r2SCAN meta-GGA run on SnP4O12 (C2/c) finished: calculated minimum direct band gap with spin-orbit coupling = 4.57 eV
r2SCAN meta-GGA run on TiRuIrGa (No. 216) finished: calculated minimum direct band gap with spin-orbit coupling = 0.17 eV
r2SCAN meta-GGA run on Na3Y3TeS8 (No. 166) finished: calculated minimum direct band gap with spin-orbit coupling = 2.20 eV
r2SCAN+rVV10 run on IrHCl4 (No. 15) finished: calculated minimum direct band gap with spin-orbit coupling = 2.26 eV
r2SCAN meta-GGA run on RaGaSiH (No. 156) finished: calculated minimum direct band gap with spin-orbit coupling = 1.09 eV
r2SCAN meta-GGA run on cubic HgF2 finished: calculated minimum direct band gap with spin-orbit coupling = 1.07 eV
r2SCAN meta-GGA run on NaPbRhF6 (P42nm) finished: calculated minimum direct band gap with spin-orbit coupling = 2.23 eV
r2SCAN meta-GGA run on BaSn4(PO4)6 (No. 148) finished: calculated minimum direct band gap with spin-orbit coupling = 4.55 eV
r2SCAN meta-GGA run on RbRa2BiO5 (No. 71) finished: calculated minimum direct band gap with spin-orbit coupling = 1.81 eV
r2SCAN meta-GGA run on TiNbSbO6 (No. 2) finished: calculated minimum direct band gap with spin-orbit coupling = 2.59 eV
r2SCAN+rVV10 run on Cs6Au3I2Br (No. 12) finished: calculated minimum direct band gap with spin-orbit coupling = 3.24 eV
r2SCAN+rVV10 run on SnSbAsSe (No. 160) finished: calculated minimum direct band gap with spin-orbit coupling = 1.56 eV